Simulation summary

At the ωB97X-D3(BJ) level, gaseous CuF2⁺ (triplet, cation of: copper difluoride) (remark: a ground state's spin is unsure) shows a minimum center–ligand bond length r(Cu–F) of 1.668 angstrom, a longest center-to-ligand Cu–F distance of 1.769 angstrom and an angle subtended at Cu by two F atoms of 180 °.